{"compound": "interstitial O near SiO2 on the (0001) and (000-1) faces of 4H-SiC", "system": "0.7 Å into the amorphous SiO2 from interface 1, the Si face, (0001), of 4H-SiC against SiO2, bonded to 1 C + 1 Si at charge +2, bonded to 1 Si at charge -2", "method": "TASK", "remark": "one site in one model; shallow levels aren't counted", "favored charge state with the Fermi energy at the 4H-SiC VBM [e]": 2, "equilibrium charge state at E_F = E_C in 4H-SiC [e]": 0.00}
{"compound": "baddeleyite (zirconia)", "system": "Nb substituting for Zr, charge 0, spin 1/2, about C1 symmetry, nucleus: O with 1 Nb at 2.05 Å and 2 Zr at 2.05 to 2.17 Å, 2.05 Å from the atom with the most spin", "method": "PBEsol on HSE06 geometries", "¹⁷O Fermi contact term [MHz]": 3.65, "axial component of the ¹⁷O hyperfine tensor, (A∥ − A_iso)/2 [MHz]": -3.02, "oxygen-17 quadrupole coupling constant (QCC) [MHz]": -1.18, "Voronoi atomic spin population ρ [electrons]": 0.031}
{"compound": "heavily doped AlP (F-43m) with 3.12% substitution of Al by Cd ([Cd] = 7.6×10²⁰ cm⁻³)", "system": "neutral dopants arranged periodically, fixed undoped r2SCAN cell, without spin-orbit interaction", "method": "TASK on r²SCAN geometries", "remark": "not checked against measurements", "theoretical host bandgap before doping [eV]": 2.491}
{"compound": "bare tetragonal W2N(001), of the β-Mo2N type", "system": "ordered monolayer of the amine C6H7N (R-NH2 → RNH2*, R = phenyl), packing density 3.64 molecules/nm², 2 per supercell", "method": "optB88-vdW on rev-vdW-DF2 geometries", "remark": "not checked against measurements; noisy by about 0.05 eV", "work function of the unfunctionalized surface [eV]": 4.23}
{"compound": "a-GeO2", "system": "reaction Ge-O + HBr → Ge-Br + H-O of one molecule with one Ge-O bond, attack on the Ge of an GeO4 unit at one 1.74 Å bond chosen for a low saddle point, leaving O shared by 2 Ge with a bridging angle of 131°", "method": "transition-state theory on r²SCAN+rVV10", "remark": "not checked against measurements; a learned potential made the glass; may be several orders of magnitude too high; rough, as the saddle's unstable mode wasn't resolved; the attacked bond doesn't fully break; a higher saddle may lie on the way; no tunnelling or back reaction", "decadic logarithm of the rate coefficient in s⁻¹ for a molecule in the site neighbouring the bond at 25 °C": 10.5, "log₁₀ k_eff (effective rate per bond in s⁻¹, equilibrium with 1 bar gas, 25 °C)": 6.9}
{"compound": "diamond (carbon)", "system": "substitutional Cd, total spin moment of 3 μB in the +1 charge state and 2 μB in the 0 charge state", "method": "hybrid DFT (HSE06)", "E(0/+1) - E_VBM [eV]": 1.60, "E_CBM - E(0/+1) [eV]": 3.70}
{"compound": "non-polar orthorhombic (Pbcn) Hf0.5Zr0.5O2 with Al on 6.25% of the cation sites and Ta on 6.25% of the cation sites", "system": "clamped to the polar phase's (001) plane at 0% biaxial strain, in its own lowest orientation, one quasi-random Hf14Zr14Al2Ta2O64 cell", "method": "HSE06 on r²SCAN+rVV10 geometries", "remark": "not checked against measurements", "theoretical bandgap (counting any defect levels) [eV]": 5.58}
{"compound": "In-Ga-Zn oxide (amorphous, 3:1:1 metal atomic ratio)", "system": "O atom (bonded to 2 In and 2 Zn at 1.95 to 2.39 Å), pristine, quenched model 8", "method": "r²SCAN with semicore states", "remark": "such values missed their lab check; a learned potential made the glass; the sign means little, as η is near 1", "¹⁷O quadrupole coupling C_Q (eQV_zz/h) [MHz]": 3.47}
{"compound": "silicon-I", "system": "In-S pair (In_Si–S_Si), charge 0, spin 1/2, about C3v symmetry, nucleus: Si with 4 Si at 2.35 to 2.37 Å, 3.76 Å from the atom with the most spin, mean of 6 alike", "method": "DD-PBE0 on HSE06 geometries", "remark": "probably depends on the cell's size", "Voronoi atomic spin population ρ [electrons]": 0.015}
{"compound": "C on O's site near the interface of amorphous SiO2 on amorphous InGaZnO4", "system": "6.7 Å into the amorphous InGaZnO4 from interface 2", "method": "HISS", "remark": "one site in one model; a metastable level in HSE06; the glass itself may hold the carrier; includes a wider rearrangement of the stack; an unsure charge correction; the same calculation in HSE06 missed its lab check", "(+5/+4) charge transition level above the VBM of amorphous InGaZnO4 [eV]": 0.83}
{"compound": "near-interfacial V_Si center in a Si2N2O-on-Si(001) stack", "system": "2.3 Å on the Si side of interface 1, site bonded to 4 Si atoms", "method": "TASK", "remark": "one site in one model; one charge is only metastable; a nearby site is lower; a lower state of another sort isn't counted; includes a wider rearrangement of the stack; not converged with the cell's size; the same calculation in HSE06 missed its lab check", "+2/+1 trap level above the silicon valence band edge [eV]": -0.24, "0/-2 trap level above the silicon valence band edge [eV]": 1.22}
{"compound": "diamond-cubic germanium", "space_group": "Fd-3m", "system": "substitutional Te, q = +1, 1 unpaired spin, defect density 1e20 cm⁻³, without phonon-carrier scattering", "method": "r²SCAN + T-matrix and Boltzmann transport", "remark": "this method missed its lab check on dopants that give free carriers; leaves out scattering by the defect's spin or reorientation; sensitive to a small gap between the defect's levels", "⟨τ_ph-def⁻¹⟩ at 0.5 THz (mass difference only) [ns⁻¹]": 0.0065, "⟨τ_ph-def⁻¹⟩ at 1 THz (mass difference only) [ns⁻¹]": 0.13, "⟨τ_ph-def⁻¹⟩ at 1.5 THz (mass difference only) [ns⁻¹]": 1.2, "⟨τ_ph-def⁻¹⟩ at 2 THz (mass difference only) [ns⁻¹]": 13, "⟨τ_ph-def⁻¹⟩ at 3 THz (mass difference only) [ns⁻¹]": 10, "⟨τ_ph-def⁻¹⟩ at 4 THz (mass difference only) [ns⁻¹]": 3.6}
{"compound": "otherwise clean InP(111)A-2×2", "system": "reaction AsH2C(CH3)3(g) + Cl* → AsHC(CH3)3* + HCl(g) (exchange with a surface group; the molecule's H atom bonds to the surface group's Cl atom, and the rest of the molecule stays on the surface) at a surface In atom, next to an H-covered P atom, in-plane cell area 1.80 nm²", "method": "r²SCAN+rVV10", "remark": "not checked against measurements", "E_ads before reaction (negative = bound) [eV]": -0.93, "energy of the separated products relative to the separated reactants [eV]": 0.69, "reaction energy excluding product desorption (separated reactants to adsorbed products) [eV]": 0.41, "E_des (product) [eV]": 0.27}
{"compound": "hydroxylated β-Ga2O3(010) with 5.8 terminal and 5.8 bridging OH/nm²", "system": "reaction O-H* + Sn(OMe)4 → O-Sn(OMe)3* + MeOH (first ligand exchange), 1.37 nm² surface cell", "method": "r²SCAN+rVV10", "remark": "other bonds change too", "ΔZPE‡ (transition state minus adsorbed state) [eV]": -0.14, "change in zero-point energy on adsorption, before reaction [eV]": 0.06}
{"compound": "a-In-Zn-O (cation ratio In:Zn = 1:2)", "system": "O atom (bonded to 1 In and 3 Zn; 2.68 Å from the defect) at an O vacancy holding one H (charge -1; as H on metal; the missing O was bonded to 2 In and 2 Zn; nearest metals Zn at 1.9 Å, In at 1.9 Å, Zn at 2.4 Å, In at 2.6 Å and Zn at 3.0 Å)", "method": "LAK on r²SCAN geometries", "remark": "such values missed their lab check; a learned potential made the glass; it may ionize in a larger cell; metals trap two of the electrons, and in HSE06 such forms are almost never as stable as charge +1", "¹⁷O quadrupole coupling C_Q (eQV_zz/h) [MHz]": -1.70}
{"compound": "monoclinic hafnium oxide", "system": "Ca-Nb pair (Ca_Hf–Nb_Hf), charge 0, spin 1/2, about C1 symmetry, nucleus: O with 2 Hf at 2.09 to 2.21 Å and 1 Ca at 2.27 Å, with the most spin", "method": "hybrid DFT (HSE06)", "remark": "this charge is never the stable one", "smallest-magnitude principal value of the ¹⁷O hyperfine tensor [MHz]": 80.5, "¹⁷O principal hyperfine coupling constant (middle by magnitude) [MHz]": 81.6, "¹⁷O principal hyperfine coupling constant (largest in magnitude) [MHz]": -291, "core correction A_1c to the ¹⁷O Fermi-contact hyperfine coupling [MHz]": 105}
{"compound": "hydrogen-passivated silicon (110) surface", "system": "reaction H* + H* → H2(g) (recombinative desorption) at two top atoms that face each other across a trough (Ge-H and Ge-H), 1.25 nm² surface cell", "method": "HSE06-D3(BJ)//r²SCAN+rVV10", "remark": "not checked against measurements", "ΔE to the non-interacting products (reaction energy) [eV]": 1.80, "surface reaction energy excluding product desorption [eV]": 1.76, "E_des (product) [eV]": 0.05}
{"compound": "gas-phase Cl-atom elimination from WCl5(thf), leaving WCl4(thf)", "system": "thf: tetrahydrofuran", "method": "PBE0-D3(BJ)//ωB97X-D3(BJ)", "remark": "not checked against measurements", "D_0 [eV]": 2.83}
{"compound": "shorted MIM capacitor with a wurtzite Al0.67Sc0.33N(0001) dielectric and Pt(111) electrodes", "system": "8 cation planes thick, ordered alloy with zigzag chains of the rarer cation, fcc Pt strained to fit the film, abrupt single-domain model, with Ru in place of the metal of the electrode's first plane at its top interface, at the bottom electrode", "method": "spin-polarized r²SCAN+rVV10 on geometries relaxed without spin", "remark": "the same calculation in r2SCAN+rVV10 missed its lab check; an electrode reconstructed; includes any change in the interface's bonding", "change in electron Schottky barrier height on polarization reversal (P away from minus toward the electrode) [eV]": -0.42}
{"compound": "an extra Ir atom in amorphous GeS2", "system": "charge +1, mean over cells", "method": "DFT (r2SCAN)", "remark": "not checked against measurements; a learned potential made the glass; the guest binds to a flaw of the glass in some cells; a lower path may be missing", "overall barrier to travel 10 Å from the most stable position [eV]": 2.90}
{"compound": "a-Ga-Zn-O (cation ratio Ga:Zn = 5:1)", "system": "Ga atom (bonded to 4 O; 2.84 Å from the defect) at interstitial H (charge +1; as a hydroxyl; nearest metals Ga at 2.3 Å, Zn at 2.3 Å, Ga at 2.6 Å, Ga at 2.7 Å and Ga at 2.8 Å)", "method": "DFT (r2SCAN)", "remark": "such values missed their lab check; a learned potential made the glass; includes a lasting rearrangement of the glass", "⁷¹Ga QCC (C_Q) [MHz]": 21.7, "asymmetry η_Q of the quadrupole coupling tensor": 0.34}
{"compound": "single adatom of Ir at a step of type A (square microfacet) on Ti(0001)", "method": "DFT (PBEsol)", "remark": "the adatom is metastable, as it's lower once it enters or rearranges the surface", "shortest distance to an Ti atom at the bottom of the step [Å]": 2.41, "absolute Hirshfeld spin magnetic moment at the base of the step [μ_B]": 0.00}
{"compound": "one Ar atom on free-standing graphene with a four-atom hole (one C and its three neighbours)", "method": "transition-state theory on HSE06-D3(BJ) on r²SCAN+rVV10 geometries", "remark": "not checked against measurements; assumes that the spin changes freely; rough, by a factor of ten or more; no tunnelling", "log10 of the crossing frequency in s⁻¹ through a single pore from the gas at 1 bar, 25 °C": -78.0, "log10 of the crossing frequency in s⁻¹ through a single pore from the gas at 1 bar, 400 °C": -31.4}
{"compound": "Ir(100) slab, initially bare, with F surface coverage of 13.6 atoms per square nanometre", "system": "reaction 1/2 F2(g) → F(surface), 1.18 nm² surface cell", "method": "RPBE//r²SCAN+rVV10", "remark": "r2SCAN+rVV10 missed its lab check", "mean energy change of the reaction on going from zero to this coverage [eV]": -2.18, "average ΔE of reaction over the coverage range from 10.2 per nm² to the present coverage [eV]": -2.17}
{"compound": "one Cl atom replacing one O atom in a-In2O3", "method": "DFT (r2SCAN)", "remark": "a learned potential made the glass; not checked against measurements; a lower hop is often missed; one hop doesn't show how mobile it is", "site-to-site standard deviation of the lowest single-hop migration barrier of Cl in charge state +1 [eV]": 0.34}
{"compound": "HfO2 with the monoclinic P21/c structure and dual cation substitution by Y (3.12%) and P (3.12%)", "system": "zero stress, one Hf30YPO64 special quasirandom structure (SQS)", "method": "r²SCAN+rVV10", "lattice parameter β of the monoclinic cell [°]": 99.1, "cell volume normalized per cation site [Å3]": 34.76}
{"compound": "nitrogen on the oxygen site near the Al2O3/GaN(0001) interface", "system": "a-Al2O3/GaN(000-1) N-face, interface 2, 1.1 Å into the a-Al2O3, site bonded to 3 Al", "method": "hybrid DFT (HSE06)", "remark": "one site in one model", "net spin magnetic moment in charge state -1 [μ_B]": 0.00, "shortest bond length of the N atom, to Al, charge state -1 [Å]": 1.749, "atomic charge of N in the intrinsic atomic orbital basis, charge state -1 [e]": -1.17}
{"compound": "dissociation of adsorbed CH3NCH into adsorbed CH3N and CH on the (101) surface of θ-CuAl2, Al/Cu-terminated", "method": "harmonic transition-state theory on r²SCAN+rVV10//rev-vdW-DF2", "remark": "the same calculation in rev-vdW-DF2 missed its lab check on barriers; a lower path, on which other bonds change too, may exist; a lower minimum than the products' lies just after the saddle", "300 °C reverse rate constant per site at unit coverages, log10(k/s⁻¹)": -2.9}
{"compound": "zinc-blende ZnS", "space_group": "F-43m", "system": "vacancy of S, charge 0, atom: Zn with 3 S at 2.39 to 2.45 Å and 2 Zn at 2.89 Å, 1.8 Å from the defect", "method": "HSE06 ΔSCF on r²SCAN geometries", "remark": "such values missed their lab check, which had only other elements", "Zn 2p core-level binding energy shift from the defect-free crystal [eV]": 0.05}
{"compound": "Al on Si's site near the interface of pseudomorphic Si0.75Ge0.25 on Si(001)", "system": "2.1 Å inside the Si0.75Ge0.25 layer from interface no. 1, 4-fold Si coordination", "method": "HISS", "remark": "one site in one model; shallow levels aren't counted", "charge state with the lowest formation energy at every Fermi level in the Si0.75Ge0.25 gap [e]": -1}
{"compound": "rock salt magnesium oxide", "system": "missing Mg atom, total spin moment of 4 μB in the +2 charge state and 3 μB in the +1 charge state", "method": "DD-r²SCAN", "remark": "the spin is unsure; such values missed their lab check", "reorganisation energy λ for q = +2, starting at the q = +1 equilibrium geometry [eV]": 1.34, "Huang–Rhys factor in charge state +2, starting from the geometry of charge state +1": 21, "effective phonon energy at charge +2, +2/+1 configuration coordinate [meV]": 56, "reorganisation energy λ for q = +1, starting at the q = +2 equilibrium geometry [eV]": 1.37, "Huang–Rhys factor in charge state +1, starting from the geometry of charge state +2": 20, "effective phonon energy at charge +1, +2/+1 configuration coordinate [meV]": 62}
{"compound": "3C-silicon carbide", "space_group": "F-43m", "system": "C-N pair (C_Si–N_C), 3C polytype, charge 0, spin 1/2, about C3v symmetry, nucleus: Si with 4 C at 1.87 to 1.94 Å, 3.05 Å from the atom with the most spin, mean of 6 alike", "method": "DD-PBE0 on HSE06 geometries", "remark": "the isotropic part lacks core polarization", "²⁹Si isotropic hf coupling (A_xx + A_yy + A_zz)/3 [MHz]": -10.8, "anisotropic ²⁹Si hyperfine constant b (A∥ = a + 2b) [MHz]": -1.95}